Compound, Symmetry, System, Functional, Remark, Result
Ti₂N (dititanium nitride), #136, "phosphorus interstitial migration, host N pushed off its site and replaced by P in the relaxed initial state", r2SCAN, "not checked against measurements; the lowest interstitial has a host atom off its site, which may take a high barrier to reach; in the undisturbed crystal it would dissolve less, bind to vacancies more strongly and perhaps move faster; a lower path may have been missed; reaching this path from the most stable site may cost more", diffusion barrier along [001] without ZPE correction 0.70 eV; energy barrier to diffusion along [001] with zero-point correction 0.68 eV
aqueous [Pt(C2H4NO2)(OH)(H2O)], -, "square planar, singlet, ligand bound by 1 amine N and 1 carboxyl O; ligand, in any protonation state: glycinate", B3LYP-D4/C-PCM with 12 explicit outer waters, -, Pt–N(ligand amine) distance (mean) 2.024 angstrom; mean length of the Pt–O bonds to the ligand's carboxyl donors 2.042 angstrom; average Pt–OH bond length 2.011 angstrom; mean Pt–O(aqua) distance 2.094 angstrom; count of donated hydrogen bonds to outer-sphere water 4; number of hydrogen bonds donated to the solute by outer-shell water molecules 4
Se diffusion along the Σ5(210)[001] STGB in fcc Ag, -, -, r2SCAN, this method missed its lab check, "activation enthalpy of diffusion in the [001] direction, including any defect formation enthalpy 0.77 eV"
"Si vacancy near the SiO₂/SiC (4H) interface on the polar faces, structure model 3", -, "SiO₂ on Si-face 4H-SiC(0001), interface 1, 3.2 Å deep in the 4H-SiC, site with 4 C neighbours", r2SCAN, one site in one model; the same calculation in HSE06 missed its lab check, "effective correlation energy U (negative for negative-U behavior), charge state -2 0.85 eV; effective correlation energy U (negative for negative-U behavior), charge state -3 0.51 eV"
amorphous HfO2 with 6.7 OH per nm², -, "band of the antisymmetric Hf-O stretch of O bonded to two Hf (one mode per cell) at the reacting site after the step O-HfCl3* + H2O → O-HfCl2(OH)* + HCl (earlier: HfCl4 binds at O-H and loses Cl as HCl), 1.2 nm² cell", r2SCAN+rVV10, "not checked against measurements; one small patch, and a learned potential made the glass; the product may have lower forms", IR band intensity per simulation cell (electric field along the surface normal) 97 km/mol
"Si-Ge bond breaking by H2O, with assistance from NH₃, in the water-solvated SiH(GeH₃)(OH)-GeH₃ cluster model of SiGe", -, "3 additional explicit H₂O, etchant at 1 mol L⁻¹, associative reaction path", r2SCAN-D4/SMD//B3LYP-D4, this method missed its lab check; the change with temperature is unreliable; ωB97M-V's barriers for Ge and SiGe are far above those from measured etch rates, log10 of the Eyring rate constant per bond (s⁻¹) at 80 °C and 1 M etchant 5.5
theta-aluminum oxide, -, "hafnium–hydrogen defect pair (Hf_Al–Hᵢ), charge -1, Cs symmetry, local vibrational mode: the highest of 3", r2SCAN, -, fraction of the mode's kinetic energy localized on the defect's H atom 0.97
protonolysis reaction GeH₃F(g) + HF(g) → GeH₂F₂(g) + H₂(g), -, -, PBE0-D3(BJ)//ωB97X-D3(BJ), the same calculation in ωB97M-V missed its lab check on activation energies, "enthalpy of activation at 298 K (singlet pathway, from separated reactants) 118.1 kJ/mol"
In-Zn-O in the amorphous phase (In:Zn at. ratio 1:3), -, "O atom (bonded to 4 Zn; 3.01 Å from the defect) at interstitial H (charge -1; as H on metal; nearest metals Zn at 1.6 Å, Zn at 1.9 Å, In at 2.2 Å, Zn at 3.0 Å and Zn at 3.1 Å)", r2SCAN, such values missed their lab check; a learned potential made the glass; usually not the lowest form at this charge, C_Q (e²qQ/h) of ¹⁷O -1.87 MHz; EFG tensor asymmetry 0.56
CH₃OH* → CH₂OH* + H* on Mo(110) precovered with 2.9 (CH₃)₃CN/nm², -, slab cell with a surface area of 1.75 nm², harmonic transition-state theory on r2SCAN+rVV10//rev-vdW-DF2, the same calculation in rev-vdW-DF2 missed its lab check on clean surfaces' barriers, "log10(k_f/s⁻¹) at 200 °C 4.5; log10(k_f/s⁻¹) at 300 °C 5.9; log10(k_f/s⁻¹) at 400 °C 6.8; log10 of the reverse rate coefficient in s⁻¹ per surface site at 300 °C, for unit coverages of the reacting species -2.1; log10 of the reactive sticking probability at 300 °C, assuming no blocking by the layer -6.0"
"initially bare Si(100), with buckled dimers (p(2×2)), then modified (added HBr: 5.1 per nm²)", -, "recoil ejection of SiHBr from the surface, kick along the outward normal to the group SiHBr as a whole, which has 2 Si-Si bonds to the surface and whose Si lies 2.12 Å below the highest atom, 1.18 nm² cell at 0 K", r2SCAN molecular dynamics, this method missed its lab check on differences between elements' cohesive energies; a weaker kick already tears the group apart; the threshold for a recoil of one of its atoms alone could be quite different, min. recoil energy required for ejection 10.1 eV; minimum recoil energy for ejection over the removal energy at frozen geometry 2.36
Sb adatom on W(100), -, -, transition-state theory on PBEsol with r2SCAN+rVV10's prefactor, the same calculation in r2SCAN+rVV10 missed its lab check on barriers, single-path hopping rate in the most favourable direction at 25 °C 5.1e-09 s⁻¹; single-path hopping rate in the most favourable direction at 100 °C 8e-05 s⁻¹; single-path hopping rate in the most favourable direction at 250 °C 4.9 s⁻¹; single-path hopping rate in the most favourable direction at 400 °C 2200 s⁻¹